First-principles data

CaSi₂B₂O₈ (#2); r²SCAN shifted to the HSE06 gap; photon energy at which the direct absorption coefficient reaches 1 μm⁻¹: 8.64 eV; calculated onset energy in excess of the band gap E_g: 0.62 eV; photon energy at which the direct absorption coefficient reaches 10 μm⁻¹: 9.18 eV; direct optical absorption coefficient α at λ = 589 nm: 0.00 per μm; theoretical maximum power conversion efficiency of a 0.5 μm thick solar cell from direct absorption: 0.0 %
RbSm(CO₃)₂ (#15); r2SCAN; Rb 4p electron count per atom (filled states): 6.0; occupied Rb 4p band center relative to the valence band maximum: -8.70 eV; Sm 5d electron count per atom (filled states): 1.2; occupied Sm 5d band center relative to the valence band maximum: -3.91 eV; C 2p electron count per atom (filled states): 1.4; occupied C 2p band center relative to the valence band maximum: -5.78 eV
RbMnSeCl₆ (#1); r²SCAN+U+rVV10; magnitude of C_Q(Mn): 16.1 MHz; frequency of the uppermost Mn NQR line: 4.68 MHz; principal EFG component V_zz at the Se site: -107 ×10²¹ V/m²; EFG asymmetry (Se): 0.07
SrSe₂ (#140); r²SCAN+rVV10; first-neighbor distance r(Se–Se): 2.40 angstrom; Sr–Se nearest-neighbor distance: 3.20 angstrom
La2W3O12 (C2/c); GW (G₀W₀@r²SCAN); calculated smallest direct band-gap energy E_g,dir: 6.12 eV; renormalisation factor Z at the valence-band maximum: 0.76; quasiparticle renormalization factor Z at the CBM: 0.81; calculated E_g (with SOC): 5.99 eV; calculated smallest direct gap including spin–orbit coupling (SOC): 6.10 eV
C15H11NO4 (P-1); r²SCAN+rVV10; elastic tensor component C24: 6.5 GPa; elastic tensor component C25: 0.3 GPa; elastic tensor component C26: 2.1 GPa; elastic tensor component C34: 3.5 GPa; elastic tensor component C35: 4.8 GPa; elastic tensor component C36: 1.1 GPa
C11H14OS (P-1); r²SCAN+rVV10; elastic tensor component C11: 22.4 GPa; elastic tensor component C12: 1.2 GPa; elastic tensor component C13: 6.7 GPa; elastic tensor component C22: 29.0 GPa; elastic tensor component C23: 2.9 GPa; elastic tensor component C33: 30.4 GPa
YCo₃B₂ (#191); r2SCAN; B_0: 206 GPa